DFT results

formula  space group  theory  lattice constant a [Å]  lattice constant c [Å]  density [g/cm³]  mean distance to the nearest neighbour [Å]
KNaF2  R-3m  GGA-PBEsol  3.495  17.41  2.707  2.439